DFT results

| Crystal | Symmetry | System | Theory | Remark | Result |
|---|---|---|---|---|---|
| cubic BN (F-43m) with Ge on 1.56% of the B sites (1.3×10²¹ cm⁻³) | - | periodic array of neutral dopants, at the undoped r2SCAN lattice, no spin-orbit coupling | TASK on r2SCAN geometries | not checked against measurements | rigid-band EF − E_CBM of the pure host at equal electron concentration 0.508 eV; DOS(EF) of the pristine host under equivalent rigid-band electron doping 4.1e+21 per eV per cm³ |
| HfZrO₄ | Pc | Ta–N complex (Ta_{Hf}–N_{O}), polar orthorhombic phase, Hf and Zr in alternate (001) planes, charge -1, spin 1/2, on the O site with 2 Hf and 2 Zr at a mean 2.19 Å, about C1 symmetry, nucleus: Zr with 6 O at 2.07 to 2.28 Å and 1 N at 2.09 Å, 3.42 Å from the atom with the most spin | hybrid DFT (HSE06) | - | local spin population from Voronoi analysis 0.012 electrons; spin-up minus spin-down s occupation in the atom's PAW sphere 0.003 electrons; Nd↑ − Nd↓ in the atom's PAW sphere 0.010 electrons |
| reaction Rh(cod)(Cp)* → Rh(cyclo[CCHCHCHCH])(cod)* + H* on Rh(111) precovered with 7.6 CO per nm² | - | 1.57 nm² cell, cod: 1,5-cyclooctadiene | harmonic transition-state theory on r2SCAN+rVV10//rev-vdW-DF2 | the same calculation in rev-vdW-DF2 missed its lab check on clean surfaces' barriers; any barrier to entering the layer is left out; the slab's lower magnetic state isn't used; may be too fast, as any rise to the separated fragments isn't counted | log10 of the reactive sticking coefficient at 300 °C, neglecting site blocking by the layer 0.0 |
| breaking of the Si-O bond in a cluster model of SiO₂, SiF₃-OSiH₃, on reaction with F⁻ in the aqueous phase | - | 1 M etchant, no further explicit water, associative path | ωB97M-V/C-PCM//B3LYP-D4 | this method missed its lab check; the vibrations don't confirm a saddle; with so few waters the separated reactants lie too high, so the etchant seems too reactive | ΔG of TS1 for Si-F bond formation at 25 °C with respect to the separate reactants 19.8 kJ/mol |
| HfO₂(-111) (monoclinic, hydroxylated, terminal OH 2.3/nm², bridging OH 2.3/nm²) | - | band of the torsion of OH bonded to Hf (mixed with the motion of the slab's own bonds; one mode per cell) at the reacting site before the step O-H* + TaCl5 → O-TaCl4* + HCl, slab model with a cell area of 1.3 nm² | DFT-PBEsol | such values missed their lab check in r2SCAN+rVV10; less sure, as it couples to atoms that were held | harmonic vibrational wavenumber ν̃ 553 cm^-1 |
| α-cristobalite SiO2(101) with 4.9 single silanols per nm² | - | band of the skeletal bend at Mo bonded to three N and O (mixed with the skeletal bend at N bonded to two C and Mo; 2 modes per cell) at the reacting site before the step O-Mo(NMe2)3* → O-MoH(NMe2)2* + MeN=CH2 (earlier: Mo(NMe2)4 binds at O-H and loses NMe2 as HNMe2), 1.6 nm² cell | r2SCAN+rVV10 | such values missed their lab check in r2SCAN+rVV10; less sure, as it couples to atoms that were held | ν̃_harm of the band's lowest-wavenumber component 344 cm^-1; max. harmonic freq. in the band 352 cm^-1 |
| unpassivated silicon (100) in the p(2×2) tilted-dimer structure | - | F atom (bonded to S; one of 4 alike) of intact adsorbed SF4, areal coverage of 0.85 per square nanometer | HSE06 ΔSCF on r2SCAN+rVV10 geometries | not checked against measurements; at best metastable, as a reacted form is lower | F 1s core-level shift vs. the mean of the 4 F atoms bonded to S in gas-phase SF₄ -4.32 eV |
| reaction Ru(EtCp)2* → Ru(cyclo[C(CHCH3)CHCHCHCH])(EtCp)* + H* on Ru(0001) precovered with 3.8 CO per nm² | - | periodic surface cell of 1.59 square nanometres | harmonic transition-state theory on optB88-vdW//rev-vdW-DF2 | the same calculation in rev-vdW-DF2 missed its lab check on clean surfaces' barriers; may be too fast, as any rise to the separated fragments isn't counted | lg(k_fwd/s⁻¹) at 200 °C 8.7; lg(k_fwd/s⁻¹) at 300 °C 9.4; lg(k_fwd/s⁻¹) at 400 °C 10.0 |
| zircon-type HfSiO₄ | - | Hf-site Co (Co_{Hf}), charge +1, spin 3, about C1 symmetry, nucleus: O with 1 Si at 1.62 Å, 1 Co at 2.03 Å and 1 Hf at 2.11 Å, 2.03 Å from the atom with the most spin | DD-PBE0 on HSE06 geometries | a lower, rearranged state exists; the ground state is unsure | isotropic ¹⁷O HFCC -9.51 MHz; anisotropic ¹⁷O hyperfine coupling constant b (A∥ = a + 2b) -4.56 MHz; ¹⁷O quadrupole coupling constant 4.01 MHz; local spin population from Voronoi analysis 0.142 electrons |
| reaction Al(N(CH3)2)* → Al* + N(CH3)2* on Al/Cu-terminated θ-CuAl2(101) | - | - | optB88-vdW//rev-vdW-DF2 | the same calculation in rev-vdW-DF2 missed its lab check | energy barrier for the surface reaction from the adsorbed initial state 0.50 eV |
| bare MgO(100) | - | surface O atom (bonded to 5 Mg, and to Cl of the adsorbate; 0.2 Å above the adsorbate-free surface's top heavy atom) beside intact adsorbed ClF3, coverage 0.71 per nm² | r2SCAN+rVV10 | at best metastable, as a reacted form is lower | length of the shortest oxygen–magnesium bond 2.20 Å; d_max(O–Mg) 2.38 Å; surface–adsorbate O–Cl bond length 1.94 Å |
| AlN | - | vacancy–Li complex (V_{N}–Li_{Al}), charge +2, spin 1/2, about Cs symmetry, nucleus: N with 4 Al at 1.87 to 1.90 Å, 2.91 Å from the atom with the most spin | DD-PBE0 on HSE06 geometries | - | ¹⁴N isotropic hyperfine coupling constant 2.49 MHz; ¹⁴N anisotropic hyperfine constant b (A∥ = a + 2b) 2.52 MHz; quadrupolar coupling constant CQ for nitrogen-14 0.24 MHz; local spin population from Voronoi analysis 0.043 electrons |
| diamond (Fd-3m structure) in which tellurium substitutes for 1.56% of the carbon atoms (2.8×10²¹ impurities per cubic centimeter) | - | neutral dopants in a periodic supercell, lattice constants fixed at the undoped r2SCAN values, 3m site symmetry, without SOC | HSE06 on r2SCAN geometries | not checked against measurements; another form is close in energy, and other methods may prefer it; one dopant per cell can't show mixed charge states | host-band free-carrier density normalised to the dopant density 0.00 |
| In-Zn-O in the amorphous phase (In:Zn at. ratio 1:2) | - | O atom (bonded to 1 In and 3 Zn; 2.90 Å from the defect) at an O vacancy with one H 2.5 Å away (charge -1; as H on metal; the missing O was bonded to 1 In and 3 Zn; the metals nearest to the vacant site are In at 1.6 Å, Zn at 1.8 Å, Zn at 1.8 Å, Zn at 2.1 Å and In at 3.4 Å) | LAK on r2SCAN geometries | such values missed their lab check; a learned potential made the glass; it may ionize in a larger cell; metals trap two of the electrons, and in HSE06 such forms are almost never as stable as charge +1 | oxygen-17 quadrupolar coupling C_Q 2.82 MHz |
| SiH₄ adsorbed on the Si-terminated TaSi₂(10-12) surface precovered with 11.8 Si atoms/nm² | - | periodic surface cell of 1.53 square nanometres | RPBE//rev-vdW-DF2 | the same calculation in rev-vdW-DF2 missed its lab check on clean surfaces | binding energy to the surface (negative if bound) 0.22 eV |
| first intermediate in the aqueous cleavage of the Ge-Ge bond of Ge(GeH3)2(OH)-GeH3 (a cluster model of germanium) by water (helped by NH3) | - | 3 further explicit waters, etchant at 1 mol/L, associative path; at this point: adduct | ωB97M-V/SMD//B3LYP-D4 | - | bond order (Wiberg) of the Ge–Ge linkage to the departing fragment 0.95; central Ge atomic charge (IAO) 0.45 e; net atomic charge of the leaving Ge from IAO population analysis 0.25 e |
| interstitial F near the interface of amorphous HfO2 on amorphous InGaZn4O7 | - | 0.0 Å into the amorphous InGaZn4O7 from interface 1, bonded to 2 Hf + 1 Zn at charge -1, Fermi level at the VBM of amorphous InGaZn4O7, against F2 molecules | HISS | one site in one model; includes a wider rearrangement of the stack; not checked against measurements | E_f (q = -1) 0.24 eV |
| amorphous In-Ga oxide (In:Ga = 2:1) | - | O atom (bonded to 3 In; 2.97 Å from the defect) at an O vacancy holding one H (charge -1; as H on metal; the missing O was bonded to 2 In and 1 Ga; nearest metals Ga at 1.5 Å, In at 2.0 Å, In at 2.6 Å, In at 3.2 Å and Ga at 3.2 Å) | LAK on r2SCAN geometries | such values missed their lab check; a learned potential made the glass; it may ionize in a larger cell; metals trap two of the electrons, and in HSE06 such forms are almost never as stable as charge +1 | oxygen-17 quadrupolar coupling C_Q 4.31 MHz |
| α-Ga₂O₃ (R-3c) with Cl at 2.08% of the O positions and a dopant density of 1.3 × 10²¹ /cm³ | - | neutral dopants arranged periodically, fixed undoped r2SCAN cell, without spin-orbit interaction | TASK on r2SCAN geometries | not checked against measurements | EF relative to the CB edge 1.203 eV |
| HF₂⁻-induced splitting of TiF₃-OTi(OH)₃ (TiO₂ model cluster) at its Ti–O bond under aqueous conditions | - | 3 added explicit waters, c(etchant) = 1 mol/L, via initial addition of the new group to the metal | LC-ωPBE-D3(BJ)/SMD//B3LYP-D4 | this method missed its lab check; includes the metal's uptake of water; the metal may hold too few waters; forms with a further bridge, which can be much lower, were left out | IM3 free energy (ΔG) measured from the separate reactants at 25 °C with a new group other than water attached to the metal before bond cleavage -77.6 kJ/mol |
| initially bare Cu₂O(111) surface at HCl coverage of 9.7 nm⁻² | - | in-plane supercell area: 1.24 nm2 | r2SCAN+rVV10 | a rebuilt layer, which a real surface needn't reach; from a provisional projection | mean H-O ICOHP for added hydrogen bonded to 1 O -8.94 eV; average H–O ICOBI of added H atoms coordinated to 1 O 0.72 |
| bare Co(0001) | - | C atom (in C2H6N; bonded to 3 H and N; one of 2 alike) of the adsorbed product of the step Ti(NMe2)4 → Ti(NMe2)3* + NMe2*, coverage 1.19 per nm² | RPBE ΔSCF on r2SCAN+rVV10 geometries | not checked against measurements; the product may have lower forms | core-level C 1s binding-energy shift (relative to C bonded to 3 H and N in gaseous Ti(NMe2)4, a mean over 8 such atoms, after adding the adsorbate-free surface's work function) -0.90 eV |
| h-BN | P6₃/mmc | C–Be complex (C_{B}–Be_{B}), at the measured lattice, charge 0, atom: N with 1 C at 1.33 Å, 1 B at 1.46 Å and 1 Be at 1.59 Å, 1.3 Å from the defect | r2SCAN ΔSCF | such values missed their lab check | N 1s XPS chemical shift relative to the defect-free host 0.40 eV; N 1s BE shift due to initial-state effects, relative to the perfect lattice 0.48 eV; screening contribution to the N 1s binding-energy shift with respect to the pristine crystal -0.08 eV |
| baddeleyite (ZrO₂) | - | Zr-site W (W_{Zr}), charge +1, spin 1/2, about C1 symmetry, nucleus: O with 1 W at 2.09 Å and 3 Zr at 2.20 to 2.32 Å, 2.09 Å from the atom with the most spin | r2SCAN on HSE06 geometries | - | ¹⁷O quadrupole coupling constant -2.57 MHz; local spin population from Voronoi analysis 0.043 electrons |